compound, symmetry, method, calculated energy difference ΔE (absorption onset minus band gap) [eV], absorption threshold for vertical transitions at α = 10 μm⁻¹ [eV], α at 589 nm (direct transitions only) [per μm], ideal solar cell efficiency for a 0.5 μm thick absorber with direct absorption only [%]
Ba2Sr3As4, P21/c, r2SCAN+rVV10 shifted to the HSE06 gap, 0.16, 2.41, 5.3, 28.0